Calculated properties

When Y2ZnHg (space group Fm-3m) is calculated with PBE, the atomic volume is 24.5 Å^3/atom.
We ran PBE+D3(BJ) on Bi3SbTe6 (space group Pm) and found that its atomic volume is 33.1 Å^3/atom.